DFT results

Within HSE06, near-interface V_O for SiO2 on the polar c-plane faces of 4H-SiC (4.0 Å inside the amorphous SiO2 layer from interface 1, which it forms with the Si face ((0001)) of 4H-SiC, at a site with 2 bonds to Si) (remark: one site in one model; one charge is only metastable; a nearby site is lower; a lower state of another sort isn't counted; this method missed its lab check; includes rebonding) is found to have a vertical (+2 → +1) level relative to the valence band maximum of 4H-SiC of 3.20 eV, an E_relax after vertical transition (+2 → +1) of 3.40 eV and a ΔQ (+2/+1) of 15.5 amu^½ Å.